Calculated properties

When CaMgMo2N4 [P-3m1, No. 164] is calculated with r2SCAN meta-GGA, the ΔEf is -1.06 eV/atom.

When AlHTe [P3m1] is calculated with r2SCAN+rVV10, the ΔEf is -0.27 eV/atom.

We ran r2SCAN meta-GGA on Mo3N4 [P4/mmm, No. 123] and found that its ΔEf is -0.33 eV/atom.

When Sn2GeAs4 [P-42c, No. 112] is calculated with r2SCAN+rVV10, the ΔEf is -0.04 eV/atom.

When Ni3PdSb3 [P63mc, No. 186] is calculated with r2SCAN meta-GGA, the ΔEf is -0.19 eV/atom.

When Pb3CdZn2O6(OH)6 [Pnc2, No. 30] is calculated with r2SCAN+rVV10, the ΔEf is -1.20 eV/atom.

We ran HSE06 hybrid DFT on AlOF [Pnma, No. 62] and found that its ΔEf is -3.33 eV/atom.

We ran r2SCAN+rVV10 on ZrO(SeO3) [P21/c, No. 14] (non-spin-polarized) and found that its ΔEf is -2.14 eV/atom.

When Fe2GaVO6 [R3, No. 146] is calculated with r2SCAN+U, the ΔEf is -2.00 eV/atom.

We ran r2SCAN meta-GGA on TlIn3S5 [P21/m, No. 11] and found that its ΔEf is -0.75 eV/atom.

When Ti3Te7 [C2/m, No. 12] is calculated with r2SCAN+rVV10, the ΔEf is -0.73 eV/atom.

When MgGeBi2 [I-42d, No. 122] is calculated with r2SCAN+rVV10, the ΔEf is 0.07 eV/atom.

We ran r2SCAN meta-GGA on Ti8MnPd3In4 [P4/mmm, No. 123] and found that its ΔEf is -0.30 eV/atom.

When Cu2RuO4 [Imma, No. 74] is calculated with r2SCAN meta-GGA, the ΔEf is -0.88 eV/atom.

When Ca3Ag4Si3 [Cm] is calculated with r2SCAN meta-GGA, the ΔEf is -0.38 eV/atom.

We ran r2SCAN meta-GGA on MnAuGa [P63/mmc, No. 194] and found that its ΔEf is -0.27 eV/atom.

When HfNbMnFe3 [R3m, No. 160] is calculated with r2SCAN meta-GGA, the ΔEf is -0.12 eV/atom.

When Cu3Ru4O12 [Im-3, No. 204] is calculated with r2SCAN+U, the ΔEf is -1.09 eV/atom.

We ran r2SCAN meta-GGA on Zn6Fe10S21 [P1, No. 1] and found that its ΔEf is -0.63 eV/atom.

When FeSi3P5 [P1, No. 1] is calculated with r2SCAN+rVV10, the ΔEf is -0.23 eV/atom.

When Y2Si5 [P-1, No. 2] is calculated with r2SCAN meta-GGA, the ΔEf is -0.50 eV/atom.

We ran r2SCAN meta-GGA on Ni4Sb3Te2 [P-6m2, No. 187] and found that its ΔEf is -0.26 eV/atom.

We ran r2SCAN meta-GGA on MnCoRhSb [F-43m, No. 216] and found that its ΔEf is -0.33 eV/atom.

When FeScSb2O6 [R3, No. 146] is calculated with r2SCAN+U+rVV10, the ΔEf is -2.10 eV/atom.

We ran DFT (PBEsol) on TiW2Co [Fm-3m, No. 225] and found that its ΔEf is 0.21 eV/atom.

When Ti2NiGe2 [P21/m, No. 11] is calculated with r2SCAN meta-GGA, the ΔEf is -0.64 eV/atom.

We ran r2SCAN meta-GGA on Zr2Cr3Bi [P21/m, No. 11] and found that its ΔEf is 0.01 eV/atom.

We ran r2SCAN meta-GGA on full-Heusler Ni2ZrSn and found that its ΔEf is -0.50 eV/atom.

We ran r2SCAN+rVV10 on Te2S [C2, No. 5] and found that its ΔEf is 0.02 eV/atom.

We ran r2SCAN+U on MnFeRuO6 [P312] and found that its ΔEf is -1.52 eV/atom.

We ran r2SCAN+U on TiV5O8 [Cm, No. 8] and found that its ΔEf is -2.51 eV/atom.

We ran r2SCAN meta-GGA on Ag3BiFe4O12 [Im-3] and found that its ΔEf is -1.05 eV/atom.